[ωB97M-V/SMD//B3LYP-D4 with no outer waters] ligand substitution [Co(H2O)6]²⁺ + NCS⁻ ⇄ [Co(NCS)(H2O)5]⁺ + H2O in aqueous medium, ligand, in any protonation state: thiocyanate (remark: this method missed its lab check; the method's mean absolute error on like measurements is 8.1 log units): log10 of the stability constant at 25 °C = 5.5, standard Gibbs free energy change for the reaction at 25 °C = -31.4 kJ/mol
[r2SCAN] trigonal Ni2Al3 (P-3m1), one H atom captured by the Al monovacancy, energetically preferred Al site, 1 Ni in the coordination shell of H: shortest H-Ni interatomic distance = 1.50 Å, d(H–V_Al) with the vacancy at the nearest ideal Al site = 1.06 Å
[HSE06] ZrO2:Si in the polar orthorhombic phase at 6.25% cation substitution, the dopants filling adjacent (010) cation planes in turn, zero stress, Zr30Si2O64 supercell, single domain, axis 1 ∥ long axis, axis 3 ∥ P (fluorite reference) (remark: not checked against measurements): stiffness matrix element C11 = 278 GPa, stiffness matrix element C22 = 369 GPa, stiffness matrix element C33 = 375 GPa, stiffness matrix element C23 = 132 GPa, stiffness matrix element C13 = 85 GPa, stiffness matrix element C12 = 111 GPa
[PBEsol] wurtzite Al0.75Sc0.25N containing 8.33 at.% yttrium relative to total cations, (0001) monodomain film, in-plane biaxial strain -1%, a single quasi-random Al32Sc12Y4N48 configuration (remark: not checked against measurements): stiffness matrix element C11 = 284 GPa, stiffness matrix element C12 = 153 GPa, stiffness matrix element C13 = 128 GPa, stiffness matrix element C33 = 220 GPa, stiffness matrix element C44 = 83 GPa
[optB88-vdW//rev-vdW-DF2] dissociation of adsorbed MoOCl3 into MoCl3* and O* on Si-terminated t-MoSi2(112) (tetragonal) (remark: the same calculation in rev-vdW-DF2 missed its lab check; the saddle has no imaginary mode on a rigid slab; it probably has a faster way to split): barrier height from the adsorbed reactant to the transition state = 0.36 eV, apparent activation energy relative to the gas-phase reactant = -2.72 eV
[PBE0-D3(BJ)/SMD//B3LYP-D4] the aqueous oxidation of the Al-Sb bond of Al(OH)2(H2O)-SbH2 (a cluster model of AlSb) by H2O2, 3 further explicit waters, etchant at 1 mol/L, multistep oxidation (remark: this method missed its lab check; the metal has fewer neighbors than in many solids, so may react far more easily than its film; the metal may hold too few waters; ωB97M-V's barriers on metals are below measured ones): Gibbs free energy barrier at 25 °C (largest rise from the reactants or any preceding minimum) = 46.2 kJ/mol, log10(k_Eyring/s⁻¹) per bond at 25 °C with 1 mol/L etchant = 4.7
[optB88-vdW on rev-vdW-DF2 geometries] clean Ru(0001), ordered monolayer of the carboxylic acid C11H5F17O2 (R-COOH → RCOO* + ½ H2, R = 1H,1H,2H,2H-perfluorodecyl), 2.65 molecules/nm², 1 per cell (remark: this kind of calculation missed its lab check; such changes were mostly too negative; noisy by about 0.05 eV): WF shift vs. uncoated substrate = -0.54 eV
[ωB97M-V/SMD//B3LYP-D4] second intermediate in the aqueous cleavage of the Mo-O bond of MoO2(OH)-OMoO2OH (a cluster model of MoO3) by acetic acid, 3 further explicit waters, etchant at 1 mol/L, a path on which the metal first binds the new group; at this point: with the bond whole and a new group other than water on the metal: Mo-O Wiberg bond order (bond to the leaving group) = 0.52, central Mo atomic charge (IAO) = 1.89 e, partial charge on the leaving oxygen from intrinsic atomic orbital analysis = -0.79 e
[PBEsol on rescaled r2SCAN geometries] hexagonal palladium silicide (P-62m), H interstitial (H_{i}), lowest-energy site, H referenced to gas-phase H2 (remark: not checked against measurements): heat of solution without zero-point correction = 0.50 eV, ZPE-corrected solution energy (ZPE from r2SCAN) = 0.52 eV
[rev-vdW-DF2] Al(NMe2)3 adsorbed on bare C54-TiSi2(001), coverage 0.64 per nm², intact (remark: the thin slab distorts; the surface is metastable, as it has a lower form): shortest bond from adsorbate N to surface Ti = 2.27 Å
[r2SCAN+rVV10] C2H4 on rutile TiO2(110) with a chlorinated surface of 2.6 terminal and 2.6 bridging Cl per nm², intact molecule, surface coverage 0.87 nm^-2 (remark: not checked against measurements; depends on the slab's thickness): adsorption energy (negative if bound) = -0.54 eV
[r2SCAN] amorphous mixed oxide of indium, gallium and zinc in the atomic proportions 4:1:1, O atom (bonded to 3 In; 2.69 Å from the defect) at an O vacancy holding one H (charge +1; as H on metal; the missing O was bonded to 2 In and 1 Ga; nearest metals In at 2.0 Å, In at 2.2 Å, Ga at 2.9 Å, In at 3.3 Å and In at 3.9 Å) (remark: such values missed their lab check; a learned potential made the glass; includes a lasting rearrangement of the glass): ¹⁷O QCC (C_Q) = 3.44 MHz, asymmetry parameter of the nuclear quadrupole interaction = 0.65
[B2GP-PLYP-D3(BJ)//ωB97X-D3(BJ)] ion-pair production in the gas phase (e + BCl2(NSi2H6) → BCl(NSi2H6)⁺ + Cl⁻ + e) (remark: not checked against measurements): thermochemical reaction threshold ΔE(0 K) = 7.67 eV
[r2SCAN+rVV10] ferroelectric Pca2_1 Hf0.5Zr0.5O2(001) film sandwiched between Ti-terminated TiB2(0001) electrodes under short-circuit conditions, 8 cation planes thick, ordered alloy, AlB2-type TiB2 strained to fit the film, abrupt single-domain model, polarization counted from cubic fluorite, planes counted from the interface that the polarization points away from (remark: not checked against measurements): layer-projected DOS at the Fermi energy, cation layer 7 = 0.24 per eV per cation, layer-projected DOS at the Fermi energy, cation layer 8 = 0.46 per eV per cation
[RPBE on r2SCAN+rVV10 geometries] one Ni atom on suspended single-layer 1H-MoS2 with a pair of neighbouring V_S in the upper face (remark: not checked against measurements; the top is a crossing of two electronic states; assumes that the spin changes freely): Eb(top→bottom) through the sheet, referenced to the landing site = 3.13 eV, through-sheet diffusion barrier from below, starting at the landing site = 2.31 eV
[LAK on r2SCAN geometries] amorphous mixed oxide of indium, gallium and zinc in the atomic proportions 5:1:3, H atom (neighbours Zn at 1.79 Å (which has 4 O), In at 1.96 Å (5 O); nearest O at 2.33 and 2.41 Å) with the most spin in its sphere at interstitial H (charge 0; as H on metal; nearest metals Zn at 1.8 Å, In at 2.0 Å, In at 2.7 Å, Zn at 2.9 Å and Zn at 3.6 Å) (remark: a learned potential made the glass; the structure isn't a minimum in HSE06; this form is never the stable one in HSE06): ¹H isotropic hyperfine coupling constant = 709 MHz, principal ¹H hyperfine coupling constant of least magnitude = 706 MHz, ¹H HFCC (intermediate-magnitude principal component) = 707 MHz, ¹H hyperfine coupling tensor principal component (largest in magnitude) = 715 MHz
[ωB97M-V/C-PCM//B3LYP-D4] the aqueous oxidation of the Ge-Si bond of GeH2(SiH3)-SiH3 (a cluster model of SiGe) by H2O2 with F⁻, 3 further explicit waters, etchant at 1 mol/L, its parts already together, multistep oxidation (remark: this method missed its lab check; ωB97M-V's barriers for Ge and SiGe are far above those from measured etch rates): Gibbs free energy barrier at 25 °C (largest rise from the reactants or any preceding minimum) = 92.0 kJ/mol, log10 of the reaction rate per bond in 1/s from the Eyring equation at 25 °C with the preassociated etchant complex at 1 M = -3.3
[CCSD(T)//PBE0-D3(BJ)] gas-phase reaction [LiMe]2 → 2 LiMe: ΔH_diss(298 K) = 186.0 kJ/mol
[PW6B95-D3(BJ)//ωB97X-D3(BJ)] gas-phase reaction HfCpCl3 + Si(NH2)4 → Hf(NH2)CpCl2 + SiCl(NH2)3, second reactant: a molecular model of an amino group; surface modeled: silicon nitride (remark: not checked against measurements; the pair has a much lower bound form, so the molecule may stay on the site instead): enthalpy change of the reaction at 298 K = 44.1 kJ/mol
[LDA] wurtzite GaN with Gd on 16.7% of the cation sites, (0001) film at 0% biaxial strain, one quasi-random Ga40Gd8N48 cell (remark: not checked against measurements): piezoelectrically stiffened longitudinal sound velocity along the c axis = 6.68 km/s
[r2SCAN+rVV10] single Cr atom on free-standing monolayer 1H-WS2 with one S of the top layer substituted by O, at the top of the penetration barrier (remark: the path crosses beside the opening): z (mid-plane of the sheet = 0) = -0.64 Å, QTAIM charge of Cr = 0.83 e, Cr magnetic moment (Hirshfeld) = 0.34 μB, M_tot = 0 μB, nearest-neighbor Cr–S distance = 2.18 Å, nearest-neighbor Cr–W distance = 2.21 Å
[r2SCAN+rVV10] hydroxylated β-Ga2O3(010) with a terminal-OH coverage of 5.8 per nm² and a bridging-OH coverage of 5.8 per nm², reaction O-H* + Si2Cl6 → O-Si(SiCl3)Cl2* + HCl (first ligand exchange; SiCl3 = trichlorosilyl), in-plane supercell area 1.37 nm² (remark: not checked against measurements): adsorption energy before reaction (negative if bound) = -0.88 eV, reaction energy ΔE, separated reactants → separated products = -0.85 eV, ΔE_rxn from the separated reactants to the adsorbed products, prior to desorption = -1.19 eV, E_des (product) = 0.34 eV
[PBEsol ΔSCF on r2SCAN+rVV10 geometries] β-Si3N4(0001) surface with 6.0 NH2 and 6.0 NH groups per nm², surface N atom (bonded to H and Si, and to Zr of the adsorbate; accepting an H bond from N; 0.1 Å above the adsorbate-free surface's top heavy atom) beside the adsorbed product of the step N-H* + Zr(NMe2)4 → N-Zr(NMe2)3* + HNMe2, adsorption density 0.67 nm⁻² (remark: its lab check passed, but had no case like this; the product may have lower forms): N 1s XPS peak position on a binding-energy scale zeroed at the adsorbate-free surface's vacuum level and calibrated with one measured line = 400.27 eV, nitrogen 1s core-electron binding energy shift (ΔCEBE) from the same level in the substrate = -0.28 eV
[r2SCAN+rVV10//rev-vdW-DF2] CH3C(CH2)NC_ad on the mixed Ni–Si termination of NiSi(111) already covered by Si adatoms at an areal density of 13.0 nm⁻², slab cell with a surface area of 1.16 nm² (remark: the same calculation in rev-vdW-DF2 missed its lab check on clean surfaces; the surface itself rearranges): E_f [CH4(g)/NH3(g)/H2(g) reference] = 5.34 eV, coverage-induced change in adsorption energy from the clean surface (positive if weaker) = 1.07 eV
[HISS] oxygen vacancy in amorphous In–Ga–Zn–O (In:Ga:Zn = 2:3:1), averaged over sites (remark: a learned potential made the glass; not checked against measurements; some of its traps are shallow in r2SCAN, and may ionise in a larger cell): charge-state transition level (0/2+) under the CBM = 0.28 eV, energy separation EC − ET for the +2/0 transition, each charge state having made any downhill hop = 0.13 eV, (+2/0) level depth below EC, both charge states fixed at one site = 0.40 eV
[B2GP-PLYP-D3(BJ)//ωB97X-D3(BJ)] gaseous WOCl⁺, triplet, cation of: chlorooxotungsten (remark: the singlet is spin-contaminated, so the true gap is probably about twice this): singlet–triplet splitting ΔEST (singlet minus triplet, no ZPE) = 0.28 eV
[PBEsol on HSE06 geometries] SiO2 on Si(110), O vacancy (charge 0; 2.5 Å into the amorphous SiO2 from the interface; nearest its centre are Si at 1.3 Å, Si at 1.5 Å and O at 2.1 Å) in a stack (remark: atoms' shifts narrowly missed their lab check; one small model of the interface): defect-induced initial-state O 1s core-level shift for one atom 2.7 Å from the defect center = -0.08 eV, defect-induced initial-state O 1s core-level shift for one atom 3.1 Å from the defect center = 0.12 eV, defect-induced initial-state O 1s core-level shift for one atom 3.2 Å from the defect center = 0.09 eV, defect-induced initial-state Si 2p core-level shift for one atom 3.2 Å from the defect center = -0.04 eV, defect-induced initial-state Si 2p core-level shift for one atom 3.3 Å from the defect center = 0.00 eV, defect-induced initial-state O 1s core-level shift for one atom 3.5 Å from the defect center = -0.05 eV
[HSE06] monoclinic hafnium oxide (P21/c), Mn incorporated on the Hf sublattice (Mn_{Hf}), charge -1, spin 2, about C1 symmetry, nucleus: Mn with 6 O at 1.88 to 2.26 Å, part of the defect and with the most spin: net unpaired spin inside the atomic Voronoi polyhedron = 3.849 electrons, s-orbital spin population in the atom's PAW sphere = 0.023 electrons, l = 1 component of the spin population in the atom's PAW sphere = 0.027 electrons, integrated d spin density inside the atomic PAW sphere = 3.767 electrons
[DLPNO-CCSD(T)/CBS//B3LYP-D4 plus ωB97M-V/SMD solvation with no outer waters and a literature proton hydration energy] dissociation of [Cu(C2H3N3)(H2O)2]⁺ into [Cu(C2H3N3)(OH)], H2O and H⁺ in water, ligand, in any protonation state: 1,2,4-triazole (remark: the same calculation in ωB97M-V/SMD missed its lab check; the method's mean absolute error on like measurements is 4.4 log units): acidity constant pK_a at 25 °C = 5.1
[PBEsol on r2SCAN geometries] an extra Mg atom in hydrogenated amorphous silicon carbide (SiC:H) with 42% H, Fermi level at mid-gap (remark: not checked against measurements; the glass is a bond-switching model; no lower charge was tried): ground-state charge state = 0.00 e
[LAK with a full core hole on r2SCAN geometries] amorphous In-Ga-Zn oxide (In:Ga:Zn = 3:1:1), O atom (neighbours In at 2.09 Å (which has 5 O), In at 2.17 Å (5 O), In at 2.19 Å (5 O); 2.44 Å from the defect) at an O vacancy (charge +2; the missing O was bonded to 4 In; nearest metals In at 2.3 Å, In at 2.4 Å, In at 2.5 Å, In at 2.6 Å and In at 3.6 Å), 1 eV broadening, energy scale calibrated to ZnO's measured peak (remark: not checked against measurements; a learned potential made the glass): maximum cross-section σ_max of the 1st of 3 O K-edge absorption peaks = 0.90 Mb, σ_peak (O K-edge, 2nd of 3 peaks) = 0.93 Mb, oxygen K-edge X-ray absorption cross section at peak 3 of 3 = 0.38 Mb
[r2SCAN-D4//ωB97X-D3(BJ)] the gas-phase dissociative electron attachment e⁻ + Ru(EtCp)(CO)2 → Ru(EtCp)(CO)⁻ + CO (remark: not checked against measurements): thermochemical reaction threshold ΔE(0 K) = 1.29 eV